1. amorphous SiO₂ surface with an OH density of 4.1 nm⁻², RuO4 adsorbed on a full inhibitor layer of CF3COOH (bound by CF3COOH + OH* → C2O2F3* + H2O; 3.4 per nm²), less one molecule per cell,, 1.45 nm² supercell, gas pressure 10 Pa: transition-state theory on optB88-vdW//r2SCAN+rVV10 (remark: not checked against measurements; one patch of a glass that a learned potential made; the slab has a lower form; with estimated vibrations) log10 θ_mol,eq (fractional, non-reactive) at 250 °C -7.2
2. Ti-substituted Hf₀.₅Zr₀.₅O₂ (monoclinic, P21/c) with a Ti cation fraction of 6.25%, epitaxially strained to the (111) plane of the polar phase at +1% biaxial strain, in its own lowest-energy orientation, single Hf₁₅Zr₁₅Ti₂O₆₄ SQS: r2SCAN+rVV10 average Bader charge of Ti 2.35 e, average Bader charge of Hf 2.72 e, average Bader charge of Zr 2.68 e, average Bader charge of O -1.34 e
3. hafnon (hafnium orthosilicate), missing hafnium atom, charge -3, spin 1/2, about Cs symmetry, nucleus: O with 1 Si at 1.61 Å and 2 Hf at 2.13 to 2.30 Å, 2.74 Å from the atom with the most spin, mean of 2 alike: PBEsol on HSE06 geometries (remark: this charge is never the stable one; the sign means little, as η is near 1) e²qQ/h for ¹⁷O -2.30 MHz
4. amorphous ternary oxide containing indium and gallium in a mole ratio of 2 to 1, O atom (bonded to 3 In; 2.76 Å from the defect) at interstitial H (charge -1; as H on metal; nearest metals In at 1.9 Å, Ga at 2.4 Å, In at 2.6 Å, Ga at 2.9 Å and In at 3.0 Å): HSE06 on r2SCAN geometries (remark: such values missed their lab check; a learned potential made the glass; usually not the lowest form at this charge) C_Q(¹⁷O) 4.32 MHz
5. reaction Mo(PhEt)2* → Mo(cyclo[C(CHCH3)CHCHCHCHCH])(PhEt)* + H* on Mo(110) precovered with 9.1 O per nm², 1.75 nm² cell, PhEt: ethylbenzene: optB88-vdW//rev-vdW-DF2 (remark: the same calculation in rev-vdW-DF2 missed its lab check on clean surfaces' barriers) reverse Ea relative to isolated adsorbed products 2.34 eV
6. reaction W(N(CH3)2)2* + H* → W(N(CH3)2)* + HN(CH3)2* on Si-terminated tetragonal WSi2(112): rev-vdW-DF2 (remark: this method puts whole depositions too far uphill) ΔEr (each adsorbed species calculated separately) 0.43 eV
7. SiC (silicon carbide) (space group F-43m, no. 216), Sb substituting for Si at the (111) coherent twin boundary, rotational twin, charge state +1: HSE06 on r2SCAN geometries (remark: not checked against measurements) dopant segregation energy at the site closest to the fault plane, taken from the side of the polar fault with the lower dopant energy, negative values meaning segregation is favored 0.083 eV, dopant segregation energy at the most favorable site near the fault, taken from the side of the polar fault with the lower dopant energy, negative values meaning segregation is favored -0.004 eV
8. H_i defect in amorphous In-Ga-Zn oxide, cation ratio In:Ga:Zn = 3:1:1, EF at the CBM, referenced to ½H₂: DFT-r2SCAN (remark: a learned potential made the glass; the activation energy is too high, to judge by measurements) standard deviation over samples of the lowest formation energy plus long-range migration barrier, charge +1 0.10 eV
9. neutral Ni atom interacting with a neutral Hg atom in vacuum, unrestricted formalism, lowest electronic state obtained: scalar-relativistic r2SCAN expectation value of the S² operator with the atoms 1.4 Å apart 0.00, expectation value of the S² operator with the atoms 1.5 Å apart 0.00, expectation value of the S² operator with the atoms 1.6 Å apart 0.14, expectation value of the S² operator with the atoms 1.8 Å apart 0.53, expectation value of the S² operator with the atoms 2 Å apart 2.02, expectation value of the S² operator with the atoms 2.2 Å apart 2.02
10. rock-salt scandium antimonide (space group Fm-3m, no. 225), geometry optimized at the r²SCAN level: PBEsol + Boltzmann transport with a constant relaxation time (remark: the same calculation in r2SCAN missed its lab check on Hall coefficients for a constant mean free path; without dispersion, so weakly bound layers or chains may lie too far apart; the mean Hall coefficient's sign depends on the scattering that is assumed) low-field ordinary Hall constant at 295 K (positive if hole-like) 2.08 ×10⁻¹⁰ m³/C
11. thermal ALD of TiSi2 on Si-terminated C54-TiSi2(111) from Ti(CH3)2Cp2, then SiH3N(CH3)2, doses: 10 Pa for 2 s then 100 Pa for 10 s, with 5 s purges: a mean-field microkinetic model on optB88-vdW//rev-vdW-DF2 (worse than guessing on published processes) (remark: this model missed its lab check; the model has no sink for the precursor's carbon, so any that stays limits growth; saturation is unsure, as dense layers rebuild the surface; no growth of TiSi2, with solid SiC favoured; that may be false, as this functional puts deposition too far uphill) net growth per cycle (GPC) of Si at 200 °C 0.00 atoms/nm², net growth per cycle (GPC) of Ti at 200 °C 0.00 atoms/nm², net growth per cycle (GPC) of Si at 300 °C 0.00 atoms/nm², net growth per cycle (GPC) of Ti at 300 °C 0.00 atoms/nm²
12. gas-phase reaction Si(CH3)3(OCH3) + C6H5OH → Si(CH3)3(OC6H5) + CH3OH, second reactant: a molecular model of a phenolic hydroxyl; surface modeled: an oxidised carbon mask, or a resist: ωB97M-V//ωB97X-D3(BJ) (remark: not checked against measurements) molar reaction enthalpy ΔrH at T = 298 K 0.2 kJ/mol, Gibbs free energy of reaction at 100 °C and 1 bar 7.1 kJ/mol, Gibbs free energy of reaction at 200 °C and 1 bar 9.4 kJ/mol, Gibbs free energy of reaction at 300 °C and 1 bar 11.9 kJ/mol, Gibbs free energy of reaction at 400 °C and 1 bar 14.4 kJ/mol
13. gaseous CoO(OH)2, name: dihydroxooxocobalt: B2GP-PLYP-D3(BJ)//ωB97X-D3(BJ) (remark: not checked against measurements; the double hybrid and the other functionals disagree; spin-contaminated; an electronic state is unsure) vertical IE 11.38 eV
14. ZrSi₂ (zirconium disilicide) (space group Cmcm, no. 63), (011) surface, outer planes as cut: Zr/Si2/Zr/Si at depths of 0.0/0.5/1.0/1.2 Å, axes: 3.7 × 14.8 × 3.7 Å: optB88-vdW//rev-vdW-DF2 (remark: not checked against measurements) specific surface energy (at mid-range chemical potentials) 1.82 J m-2
15. neutral Kr atom interacting with a neutral Hg atom in vacuum, lowest electronic state located, positive if the negative end points away from Hg: scalar-relativistic r2SCAN dipole moment at R = 0.8 Å -3.92 D, dipole moment at R = 0.9 Å -3.07 D, dipole moment at R = 1 Å -3.04 D, dipole moment at R = 1.1 Å -3.21 D, dipole moment at R = 1.2 Å -3.45 D, dipole moment at R = 1.3 Å -3.70 D
16. low-density a-InGaZnO₄ model with ρ = 4.75 g·cm⁻³, O atom (bonded to 2 In and 1 Zn at 1.89 to 2.11 Å), sample 8, generated by quenching, no defect introduced: r2SCAN with semicore states (remark: such values missed their lab check; a learned potential made the glass) C_Q(¹⁷O) 4.44 MHz
17. thermal ALD of Ni2Si on Ni-terminated δ-Ni2Si(100) (axes b < a < c) from NiCp(NO), then SiHCl3, then H2, doses: 10 Pa for 2 s then 100 Pa for 10 s then 100 Pa for 10 s, with 5 s purges: a mean-field microkinetic model on optB88-vdW//rev-vdW-DF2 (worse than guessing on published processes) (remark: this model missed its lab check; the precursor already loosens a ligand as it lands; the model has no sink for the precursor's carbon, so any that stays limits growth; some by-products' volatility is assumed; self-limited growth, with solid SiO2 favoured) net growth per cycle (GPC) of Ni at 100 °C 1.5 atoms/nm², net growth per cycle (GPC) of Si at 100 °C 0.74 atoms/nm²
18. free pair of neutral copper atoms, lowest electronic state found, relative to the separated-atom limit: scalar-relativistic PBE0 (remark: not checked against measurements) interaction energy at a separation of 0.6 Å 686.5 eV, interaction energy at a separation of 0.7 Å 407.0 eV, interaction energy at a separation of 0.8 Å 244.1 eV, interaction energy at a separation of 0.9 Å 145.8 eV, interaction energy at a separation of 1 Å 88.60 eV, interaction energy at a separation of 1.1 Å 54.52 eV
19. HP-LaPdSn, geometry optimized at the r²SCAN level: DFT-HSE06 ⟨vF⟩ 4.73 ×10⁵ m/s
20. neutral C atom interacting with a neutral Al atom in vacuum, unrestricted formalism, lowest electronic state obtained: scalar-relativistic r2SCAN twice the total spin projection (2S_z) at 1.6 Å 3
21. BuNH2 adsorbed on amorphous HfO2 with 6.7 OH per nm², 0.84 intact molecules per nm²: HSE06-D3//r2SCAN+rVV10 (remark: not checked against measurements; one small patch, and a learned potential made the glass) adsorption energy (negative if bound) -1.57 eV
22. HfCl₄ on the AlN(0001) surface with 3/4 ML NH₂ and 1/4 ML NH₃ on the top Al atoms, 1.00 intact molecules per nm²: r2SCAN+rVV10 (remark: not checked against measurements; the slab has an unscreened polarization field) adsorption energy (negative if bound) -1.65 eV
23. bixbyite In2O3 (space group Ia-3), Sb on In's site, on the 8a site with 6 O neighbours at a mean 2.18 Å: r2SCAN with HSE06 band edges + a hydrogenic model with r2SCAN's band mass (remark: the host's gap may be too narrow) transition level ε(2+/+) measured from the VBM 2.50 eV, transition level ε(2+/+) measured down from the CBM 0.10 eV, transition level ε(+/0) measured from the VBM 2.58 eV, transition level ε(+/0) measured down from the CBM 0.03 eV
24. wurtzite-structure AlN with 16.7% of its cation sites occupied by In, (0001) film, +3% biaxial strain, Al₄₀In₈N₄₈ SQS cell, homogeneous polarization switching via the h-BN-like structure: DFT-PBEsol (remark: the same calculation in r2SCAN+rVV10 missed its lab check; real films switch at far lower fields) intrinsic Ec from the steepest slope of the path (forward) 25.8 MV/cm, theoretical intrinsic coercivity from the steepest slope of the polarization-reversal path, backward 25.7 MV/cm
25. surface reaction SiI₃OCH₃_ads → CH₃O_ads + SiI₃_ads on NbSi₂(10-12), Si termination: optB88-vdW//rev-vdW-DF2 (remark: the same calculation in rev-vdW-DF2 missed its lab check; the path may rise further; a lower path, on which other bonds change too, may exist; only an estimate, as no saddle converged; further bonds break past the saddle) Ea from the adsorbed reactant 0.31 eV, transition-state energy referenced to the vapour-phase reactant -0.58 eV
26. beta-silicon nitride, carbon at an interstitial site, charge 0, spin 1, about Cs symmetry, nucleus: C with 1 N at 1.40 Å and 3 Si at 1.86 Å, part of the defect, 1.4 Å from the atom with the most spin: r2SCAN on HSE06 geometries local spin population from Voronoi analysis 0.108 electrons
27. atomic hydrogen adsorbed on ruthenium (0001) with iodine preadsorbed at 5.9 atoms/nm², surface cell area 1.02 nm²: rev-vdW-DF2 (remark: this method missed its lab check on clean surfaces) formation energy relative to H₂(g) -0.36 eV, change in adsorption energy relative to the clean surface (positive = weaker binding) 0.25 eV
28. otherwise hydrogen-covered silicon (001)-(2×1) surface, reaction SnCl4(g) → SnCl3* + Cl* (dissociative adsorption) at the two atoms of one dimer (bare Si and bare Si), 2.36 nm² surface cell: r2SCAN+rVV10 (remark: not checked against measurements) reaction energy relative to the separated reactants -3.36 eV
29. rock salt Al0.67Sc0.33N with Ca on 6.25% of the cation sites and compensating vacancies on 2.08% of the N sites, stress-free, one quasi-random Al29Sc16Ca3N47 cell: DFT-r2SCAN (remark: not checked against measurements) cell parameter a 4.280 Å
30. amorphous ternary oxide containing indium and gallium in a mole ratio of 1 to 1, O atom (bonded to 1 In and 1 Ga; to 2 In and 1 Ga without the defect; 3.52 Å from the defect) at an O vacancy (charge 0; the missing O was bonded to 4 In; nearest metals In at 1.7 Å, In at 2.1 Å, In at 2.5 Å, In at 2.6 Å and Ga at 3.8 Å): HSE06 on r2SCAN geometries (remark: such values missed their lab check; a learned potential made the glass; includes a lasting rearrangement of the glass) C_Q(¹⁷O) -5.19 MHz
31. gaseous Ru(CO)2, name: dicarbonylruthenium: ωB97M-V without VV10//ωB97X-D3(BJ) permanent dipole moment 4.46 D
32. gas-phase dissociative electron attachment e⁻ + SiH(OMe)2 → SiH(OMe)⁻ + OCH3: ωB97M-V//ωB97X-D3(BJ) (remark: not checked against measurements) thermochemical threshold at 0 K 2.87 eV